DFT results

NbVMo4 (Cmmm) was studied in r2SCAN, where its density of states within about 0.2 eV of the Fermi energy equals 0.475 states/eV per atom, its directionally averaged bare plasma frequency equals 6.796 eV and its ⟨ρλ⟩ (orientational average) equals 8.851 10⁻¹⁶ Ω m².
Mg5ScPd3Zn3 (Imm2) was studied in WC, where its density of states within about 0.4 eV of the Fermi energy equals 0.394 states/eV per atom.
Within PBEsol, Cs₆OTe₂ (#164) is found to have a softest optical mode frequency at q = 0 (negative if unstable) of 18.76 1/cm, a one-third of the trace of the high-frequency dielectric tensor of 4.646, a long-wavelength index of refraction (isotropic average) of 2.155 and an optical anisotropy Δn (n_e − n_o) of 0.007.
Within PBEsol, Heusler SnFe₂Ti (#225) (+1.8% [001]/[110] shear strain) is found to have a calculated bandgap energy of 0.00 eV.
Ta₂YLuO₈ (#3) was studied in r2SCAN+rVV10, where its directional harmonic mean hole mass ⟨1/m_h*⟩⁻¹ equals 1.897 mₑ.
PdPtRuV (#47) was studied in HSE06 (remark: without LO-TO splitting), where its highest phonon wavenumber at q = 0 (without LO–TO splitting) equals 240 1/cm.
CrBa₂SbO₆ (#225) (-0.75% isotropic strain within the (111) plane) was studied in HSE06, where its maximum local spin moment equals 2.611 Bohr magnetons, its strain-induced change in total energy equals 1.678 meV atom⁻¹ and its average in-plane stress (tensile positive) equals -2.795 GPa.
BiMgKBr₆ (#149) was studied in LAK, where its atomic volume equals 34.7 Å3/atom.
InIr₄Y (#216) was studied in r2SCAN+rVV10, where its atomic volume equals 17.2 Å3/atom.
Within PBEsol, Cu7In (Fm-3m) is found to have a resistivity ρ at 300 K of 3.8 μΩ-cm.
Within r2SCAN+rVV10, Ga₂Se₂Te (#166) is found to have a softest optical mode frequency at q = 0 (negative if unstable) of -46.98 1/cm.
KH₂I (#59) was studied in optB88-vdW, where its formation energy per atom equals -0.90 eV atom⁻¹.
Heusler AlIr₂Mn was studied in LDA, where its magnetic moment per atom equals 1.00 μB/atom.
Within r2SCAN, HgMn₃S₂Te₂ (#156) (remark: not the ground state) is found to have a softest optical mode frequency at q = 0 (negative if unstable) of 21.28 1/cm.
Within rVV10, Mo₂TaS₅Se (#156) is found to have a formation energy per atom of -0.96 eV atom⁻¹.
Within PET-MAD-S 1.6 (machine-learned potential), HfZnF₆ (#225) is found to have a polycrystalline longitudinal sound velocity of 5.314 km/s, a polycrystalline shear wave velocity of 2.649 km/s and a Debye temperature from elastic constants of 349.9 K.
LiGe₂H₃O₅ (#1) was studied in PBEsol, where its softest optical mode frequency at q = 0 (negative if unstable) equals 54.59 1/cm, its one-third of the trace of the high-frequency dielectric tensor equals 3.039 and its long-wavelength index of refraction (isotropic average) equals 1.743.
Within MGGAC, In₄BAs₄Sb (#160) is found to have a calculated smallest direct gap of 0.444 eV.
Zn₂MgS₃ (#157) was studied in r2SCAN, where its softest optical mode frequency at q = 0 (negative if unstable) equals 75.59 1/cm, its average lattice thermal conductivity at 300 K equals 14.16 W m⁻¹ K⁻¹, its in-plane (⊥ c) lattice thermal conductivity at 300 K equals 14.02 W m⁻¹ K⁻¹, its c-axis component of the lattice thermal conductivity tensor at 300 K equals 14.46 W m⁻¹ K⁻¹ and its average κ_L at 300 K (isotopically pure) equals 14.60 W m⁻¹ K⁻¹.
Within HSE06+D3(BJ), Zr₃SeS (#63) is found to have a formation energy per atom of -1.42 eV atom⁻¹.
Within r2SCAN+rVV10, rhombohedral graphite (C) (R-3m) is found to have a lattice constant a of 2.458 Å, a unit-cell parameter c of 9.942 Å, a mass density of 2.301 g/cm³, an average nearest-neighbour interatomic distance of 1.419 Å, a smallest first-neighbour distance of carbon of 1.419 Å and a maximum distance from C to its first-shell neighbors of 1.419 Å. In the lab, it shows a = 2.461, c = 10.061 Å (graphite β, rhombohedral, hexagonal axes). In the lab, C (graphite 2H, P63/mmc) shows a density of 2.255 g/cm³.
In2AlP2As (P-3m1) was studied in PET-MAD-S 1.6 (machine-learned potential), where its formation energy per atom equals -0.18 eV atom⁻¹.
Within OFR2, Lu₆As₂PSb₃ (#12) is found to have a density of states within about 0.4 eV of the Fermi energy of 0.161 states/eV per atom.
Within optB86b-vdW, Pt2AuIn (P4/mmm) is found to have an atomic volume of 16.9 Å3/atom.